When the In_Au⁰ defect in tetragonal intermetallic TiAuIn2 (P4/mmm) (32-atom cell) is calculated with r²SCAN, the density of states within about 0.4 eV of the Fermi energy is 0.474 states/eV per atom.
We ran DFT-LDA on the (10-10) surface of MgHfAs2 (R-3m) (5.5 Å film) (remark: doubtful: the gap is so narrow that the bands may be crossed or inverted) and found that its computed minimum direct energy gap is 0.217 eV.
When an orthorhombic Pb3S2Se(100) slab (Immm) (6.3 Å film) is calculated with optPBE-vdW (remark: doubtful: it includes the strain energy of another functional's geometry), the surface energy γ is 0.68 J/m2.
When Sr2CaAsPO8 (R3m) is calculated with DFT-LDA (remark: doubtful: it includes the strain energy of another functional's geometry), the formation energy per atom is -2.86 eV/atom.
We ran HSE on the (11-20) surface of Co2NiCu (R3m) (6.2 Å film) and found that its magnetic moment is 1.22 μB per atom.
When the Mo_Te⁰ defect (site 3 of 3) in monoclinic MoW3S5Te3 (Cm) (24-atom cell) is calculated with HSE06+D3(BJ), the computed E_LUMO − E_HOMO is 0.592 eV, the net spin magnetisation per cell is 2 μ_B and the largest local spin magnetic moment μ_spin is 1.888 μ_B.
We ran r²SCAN on trigonal Sc2LaNO2 (P-3m1) and found that its cell volume per atom is 12.9 Å³/atom.
When tetragonal aluminum indium gallium arsenide AlIn2GaAs4 (P-42m) is calculated with PET-MAD-S 1.6 (machine-learned potential), the cell volume per atom is 25.5 Å³/atom.
We ran WC on a hexagonal yttrium ruthenium antimonide Y6RuSb2(10-10) slab (P-62m) (14.1 Å film) (remark: doubtful: it includes the strain energy of another functional's geometry) and found that its surface energy γ is 1.02 J/m2.
We ran SOGGA on neutral vanadium on the Ni site (next to 12 Ni) in cubic intermetallic VNi7 (Fm-3m) (32-atom cell, Ni-rich) and found that its E_form is -1.02 eV.
We ran GGA-PBEsol on monoclinic InSb3Se6 (P2_1/m) and found that its formation energy per atom is -0.30 eV/atom.
We ran r²SCAN on a tetragonal palladium chromium oxide PdCrO4(110) slab (I4_1md) (4.5 Å film) and found that its largest local spin magnetic moment μ_spin is 0.000 μ_B.